Simulation summary

Compound; Symmetry; Functional; Remark; Result
P₃Pd₆Sr₂; P-62m; DFT-r2SCAN; -; "unscreened plasma energy of free electrons 2.76 eV; least unscreened plasma energy over polarisations 2.50 eV; lowest plasmon 13.74 eV; sunlight absorbed by an opaque piece 47 %; daylight through a 10 nm film 27 %; width of hyperbolic range 0.00 eV"
OSi₃Ti₅; P6₃/mcm; DFT-r2SCAN; -; "electrons per atom (filled shells, Ti 3d) 2.9; band centre from the Fermi level (filled shells, Ti 3d) -2.08 eV; electrons per atom (filled shells, Si 3p) 3.1; band centre from the Fermi level (filled shells, Si 3p) -3.24 eV; electrons per atom (filled shells, O 2p) 4.9; band centre from the Fermi level (filled shells, O 2p) -6.73 eV"
C₈H₂₀Br₂CoO₆; P-1; r2SCAN+rVV10; -; "other spins edge below the valence band top 0.49 eV; other spins edge above the conduction band bottom 2.65 eV"
BaGePtSr; R3m; r2SCAN+rVV10; -; calculated band gap with spin-orbit coupling 0.00 eV
Lu₂O₁₁Ti₄; C2/c; DFT-r2SCAN; -; distance to the next valence band 0.00 eV
As₂SbSeY₄; P2/m; r2SCAN+rVV10; -; "unscreened plasma energy of free electrons 3.73 eV; least unscreened plasma energy over polarisations 3.65 eV; lowest plasmon 1.07 eV; width of clear window above plasmon 0.06 eV; sunlight absorbed by an opaque piece 64 %; daylight through a 10 nm film 47 %"
Ag₅Br₂PTe₄; Amm2; r2SCAN+rVV10; -; "band centre from the valence band top (filled shells, Te 5p) -2.77 eV; electrons per atom (filled shells, Br 4p) 5.6; band centre from the valence band top (filled shells, Br 4p) -3.20 eV"
Ag₂ScSn; Pmmn; DFT-r2SCAN; -; "electrons per atom (filled shells, Sc 3d) 1.9; band centre from the Fermi level (filled shells, Sc 3d) -1.85 eV; electrons per atom (filled shells, Ag 4d) 9.8; band centre from the Fermi level (filled shells, Ag 4d) -5.21 eV; electrons per atom (filled shells, Sn 5s) 1.5; band centre from the Fermi level (filled shells, Sn 5s) -7.92 eV"
C₆H₁₄F₄HfN₂O₂; C2/c; r2SCAN+rVV10; -; mean electron mass 49.00 electron masses
TiFe3C; Pm-3m; DFT-r2SCAN; -; volume 11.2 Å³ per atom
Sc2MgGa9; P4/mmm; DFT-r2SCAN; metallic, and in good metals electrons carry most of the heat; "bulk over shear modulus 3.25; longitudinal sound speed 4.17 km/s; transverse sound speed 1.95 km/s; mean sound speed 2.19 km/s; Debye temperature 253 K; minimum lattice thermal conductivity 0.67 W/(m K)"
Au₂RhZn; P4/mmm; DFT-r2SCAN; -; "mean Bader basin volume (Rh) 15.9 Å³; mean Bader basin volume (Au) 17.6 Å³; mean Bader basin volume (Zn) 11.1 Å³"
CuMnSe₂Tl; I-4m2; DFT-r2SCAN; -; largest spin moment within a sphere 4.06 μB
AgAuY; P4/nmm; DFT-r2SCAN; -; "electrons per atom (filled shells, Y 4d) 2.3; band centre from the Fermi level (filled shells, Y 4d) -2.66 eV; electrons per atom (filled shells, Ag 4d) 9.8; band centre from the Fermi level (filled shells, Ag 4d) -5.12 eV; electrons per atom (filled shells, Au 5d) 9.6; band centre from the Fermi level (filled shells, Au 5d) -4.94 eV"
AgBa₂Pt; Amm2; DFT-r2SCAN; -; "elastic constant (C11) 50.5 GPa; elastic constant (C12) 27.6 GPa; elastic constant (C13) 25.3 GPa; elastic constant (C22) 54.3 GPa; elastic constant (C23) 22.2 GPa; elastic constant (C33) 48.2 GPa"
AlScSi; Cmcm; DFT-r2SCAN; metallic, and in good metals electrons carry most of the heat; "electronic thermal conductivity by Wiedemann Franz at 300 K 45 W/(m K); bulk over shear modulus 1.42; longitudinal sound speed 7.90 km/s; transverse sound speed 4.76 km/s; mean sound speed 5.26 km/s; Debye temperature 607 K; minimum lattice thermal conductivity 1.5 W/(m K)"
Ba₂Mn₃O₈; C2/m; r2SCAN+U; -; "mean Bader charge (Ba) 1.61 e; mean Bader charge (Mn) 1.99 e; mean Bader charge (O) -1.15 e"
CsOH; Pnma; DFT-r2SCAN; -; mean electron mass 0.64 electron masses
InLiPdTh; F-43m; r2SCAN shifted to the HSE06 gap + SOC; -; "direct absorption at 589 nm 69 per μm; efficiency of an ideal solar cell 0.5 μm thick by direct absorption 2.2 %"
NbZn₄; Imma; DFT-r2SCAN; -; "mean Bader charge (Nb) 0.83 e; mean Bader charge (Zn) -0.21 e"
Ge₃MgSr₂Zn₄; P-4m2; DFT-r2SCAN; -; "permittivity at 633 nm (ε1) 6.0; permittivity at 633 nm (ε2) 23"
B₆Ba₇BiO₁₈; R-3; DFT-r2SCAN; -; "mean Bader basin volume (Ba) 24.3 Å³; mean Bader basin volume (Bi) 16.2 Å³; mean Bader basin volume (B) 1.7 Å³; mean Bader basin volume (O) 16.3 Å³"
Ca₄Cu₂N₄Sr; P4/ncc; DFT-r2SCAN; -; "hole mass (in the ab plane) 16 m_e; hole mass (along c) 1.9 m_e"
FeO₄RhZn; Imma; r2SCAN+U; -; net moment 0.00 μB per atom